formula	space group	system	functional	remark	result
HfO2	Pca21	Al on Hf's site next to a vacancy of O, charge 0, spin 1/2, on the O site with 4 Hf at a mean 2.18 Å, about C1 symmetry, nucleus: O with 4 Hf at 2.12 to 2.32 Å, 4.12 Å from the atom with the most spin	r2SCAN on HSE06 geometries	the electron may be partly the host's own; in a test radical the isotropic part was over 25% off the all-electron value	isotropic ¹⁷O hyperfine coupling a -10.9 MHz; axial ¹⁷O hyperfine coupling b (A∥ = a + 2b) -3.38 MHz
zinc-blende ZnTe	-	point defect Si_Te, q = -2, defect density 1×10²⁰ cm⁻³, without phonon-carrier scattering	PBEsol (partly with r2SCAN force constants) + T-matrix and Boltzmann transport	the same calculation in r2SCAN missed its lab check on dopants that give free carriers; the defect's scattering is probably a little low; the change in the bonds probably reaches beyond the atoms calculated	mean phonon-defect scattering rate from the force-constant change alone (0.5 THz) 0.029 ns⁻¹; mean phonon-defect scattering rate from the force-constant change alone (1 THz) 2.4 ns⁻¹; mean phonon-defect scattering rate from the force-constant change alone (1.5 THz) 48 ns⁻¹; mean phonon-defect scattering rate from the force-constant change alone (2 THz) 32 ns⁻¹
In-Ga-Zn oxide (amorphous, 1:3:6 metal atomic ratio)	-	O atom (bonded to 2 Ga and 1 Zn; 1.97 Å from the defect) at an O vacancy (charge +2; the missing O was bonded to 1 Ga and 2 Zn; nearest metals Zn at 2.3 Å, Zn at 2.4 Å, Zn at 2.9 Å, Ga at 3.0 Å and Ga at 3.1 Å)	HSE06 on r2SCAN geometries	such values missed their lab check; a learned potential made the glass; includes a lasting rearrangement of the glass	quadrupole coupling C_Q of ¹⁷O 4.08 MHz
Mg3CdTe4	P-43m	point defect Ca_Cd, ordered compound, μi set to the pure elements	HSE06	not checked against measurements	formation energy with Fermi level in mid gap -1.74 eV; most stable charge with Fermi level in mid gap 0.00 e; formation energy with Fermi level at valence band top (charge 0) -1.74 eV
polar Pca2₁ phase of Hf0.5Zr0.5O2 with 12.5 cat.% La and 6.25 cat.% Mo	-	fully relaxed, single Hf13Zr13La4Mo2O64 SQS	r2SCAN+rVV10	-	mean Bader charge of La 2.15 e; mean Bader charge of Hf 2.73 e; mean Bader charge of Zr 2.68 e; mean Bader charge of Mo 2.83 e; mean Bader charge of O -1.32 e
hafnium at a Σ = 17 (410)[001] symmetrical tilt boundary in an fcc copper bicrystal	-	solute coverage of one atom per 0.79 nm²	PBEsol	only its sign in r2SCAN was checked against measurements	Rice-Wang change in the work of separation per solute atom (negative if embrittling) (solute left where the cleavage finds it) 1.39 eV
In-Ga-Zn oxide (amorphous, 4:1:1 metal atomic ratio)	-	O atom (bonded to 3 In and 1 Zn; 2.57 Å from the defect) at an O vacancy with one H 3.7 Å away (charge -1; as H on metal; the missing O was bonded to 4 In; the metals nearest to the vacant site are Ga at 1.7 Å, In at 1.7 Å, In at 1.8 Å, In at 3.2 Å and Zn at 3.6 Å)	r²SCAN	not checked against measurements; a learned potential made the glass; it may ionize in a larger cell; metals trap two of the electrons, and in HSE06 such forms are almost never as stable as charge +1; without the cell's charged background, about 0.2 eV higher per unit of positive charge; with the core hole its sign may differ	initial-state O 1s binding-energy shift (relative to its element's mean in the defect-free film) 0.03 eV; initial-state O 1s binding-energy shift (relative to the same atom without the defect) -0.10 eV
amorphous In2O3	-	O atom (bonded to 4 In; 3.15 Å from the defect) at interstitial H (charge -1; as H on metal; nearest metals In at 1.7 Å, In at 3.1 Å, In at 3.1 Å, In at 3.2 Å and In at 3.5 Å)	r²SCAN	such values missed their lab check; a learned potential made the glass; usually not the lowest form at this charge; includes a lasting rearrangement of the glass	quadrupole coupling C_Q of ¹⁷O -1.60 MHz; field-gradient asymmetry η 0.61
SiOCN (amorphous, 11 at% H, model formula Si40O40N18C10H14)	-	reaction Si-N + CH3OH → Si-OCH3 + H-N of one molecule with one Si-N bond, at one 1.74 Å bond picked for a low transition state, with the attacked Si bonded to 1 O and 3 N, and the leaving N to 3 Si at angles of 110° and 115° to the bond, at the transition state	r2SCAN+rVV10	the glass is a bond-switching model; the attacked bond doesn't fully break	imaginary wavenumber with the rest of the glass held still 917 cm-1; distance from the attacked Si to the leaving N 1.88 Å; distance from the attacked Si to the molecule's O 1.91 Å; distance from the molecule's O to the transferred H 1.27 Å; distance from the leaving N to the transferred H 1.23 Å
Au	Fm-3m	free-standing 1.19 nm thick (111) film, 5 atomic layers, with 6.8 Cl atoms/nm² adsorbed in an ordered layer on the top face, 300 K, current along [10-1]	r²SCAN	not checked against measurements; the adsorbed atoms are so close that they probably repel and overlap	ballistic conductance per width (Fermi level shifted by -0.2 eV) 9.89 G₀/nm; ballistic conductance per width (Fermi level shifted by -0.1 eV) 10.2 G₀/nm; ballistic conductance per width (Fermi level shifted by +0.1 eV) 10.3 G₀/nm; ballistic conductance per width (Fermi level shifted by +0.2 eV) 9.77 G₀/nm
germanium-I	-	point defect Nb_Ge, neutral defect with 1 unpaired electron, Nb moves off the site, effectively an interstitial with an adjacent vacancy	r²SCAN	rough, as its electronic state depends on the k-points	distance from Nb to Ge (the 8th nearest Ge among the neighbors of Nb and of its starting site) 3.06 Å; stretching force constant between Nb and Ge (the 8th nearest Ge among the neighbors of Nb and of its starting site) 1.6 eV/Å²; distance from Nb to Ge (the 9th nearest Ge among the neighbors of Nb and of its starting site) 3.07 Å; stretching force constant between Nb and Ge (the 9th nearest Ge among the neighbors of Nb and of its starting site) 1.4 eV/Å²; distance from Nb to Ge (the 10th nearest Ge among the neighbors of Nb and of its starting site) 4.43 Å; stretching force constant between Nb and Ge (the 10th nearest Ge among the neighbors of Nb and of its starting site) 0.3 eV/Å²
OH-terminated α-Al2O3(0001) with 15.3 bridging OH nm⁻²	-	band of the symmetric Al-O stretch of O bonded to three Al (mixed with the rock of CH3 bonded to Al; one mode per cell) at the reacting site after the step O-SiMe3* + AlMe3 → O-AlMe2* + SiMe4 (earlier: SiMe3(NMe2) binds at O-H and loses NMe2 as HNMe2), 1.4 nm² surface cell	r2SCAN+rVV10	the product may have lower forms	mean length of the stretching bonds 1.804 Å; Cartesian force constant between the bond's two atoms (along the bond) 11.0 eV/Å²
amorphous In-Ga-Zn oxide (In:Ga:Zn = 2:1:1)	-	In atom (neighbours O at 2.03, 2.13, 2.14, 2.17 and 2.23 Å; nearest metal Ga at 3.10 Å; 4.31 Å from the defect) at an O vacancy with one H 3.2 Å away (charge 0; as H on metal; the missing O was bonded to 2 Ga and 1 Zn; the metals nearest to the vacant site are Ga at 1.8 Å, In at 1.9 Å, Zn at 1.9 Å, Ga at 3.2 Å and Ga at 3.3 Å)	r²SCAN	not checked against measurements; a learned potential made the glass; this method's Ga and In couplings were 30 to 70% too small in two measured radicals; the isotropic part lacks core polarization; this form is never the stable one in HSE06	isotropic ¹¹⁵In hyperfine coupling 68.9 MHz; principal ¹¹⁵In hyperfine value (smallest in size) 67.5 MHz; principal ¹¹⁵In hyperfine value (middle in size) 67.8 MHz; principal ¹¹⁵In hyperfine value (largest in size) 71.4 MHz
the gas-phase protolysis WBr5 + CH3CH2OH → W(CH3CH2O)Br4 + HBr	-	-	ωB97X-D3(BJ)	-	W-O distance (new bond in the first product) 1.78 Å; W-O Mayer bond order (new bond in the first product) 1.33; Hirshfeld charge on the W in the first product 0.49 e; H-Br distance (new bond in the second product) 1.42 Å; H-Br Mayer bond order (new bond in the second product) 0.99
polar Pca2₁ phase of HfO2 with 3.12 cat.% Sc and 3.12 cat.% P	-	zero pressure, single Hf30ScPO64 SQS realization, uniform (no nucleation or domain walls) switching via Pbcm with through-plane O displacement past the cations	HSE06 on r2SCAN+rVV10 geometries	-	computed band gap (at the transition state) 5.5 eV
β-Si3N4(10-10) with 4.5 NH2 and 4.5 NH per nm²	-	band of the wag of NH2 bonded to Si (the higher in wavenumber of 2 such; one mode per cell) at the reacting site after the step N-H* + HfCl4 → N-HfCl3* + HCl, 1.3 nm² cell	PBEsol	not checked against measurements; the product may have lower forms; rough, from few k-points	infrared intensity (per cell, summed over both in-plane directions) 290 km/mol